r2SCAN shifted to the HSE06 gap run on Au₂Cs₃KO [Immm] finished: calculated absorption onset energy minus bandgap = 0.68 eV, direct optical absorption onset E_onset at 10 μm⁻¹ = 3.30 eV, direct absorption coefficient at 589 nm = 2.1 per μm, ideal solar cell efficiency η (thickness L = 0.5 μm, direct absorption) = 15.2 %
r2SCAN+rVV10 run on MnPuS₃Tl [P2₁/m] finished: formation energy per atom = -1.34 eV atom⁻¹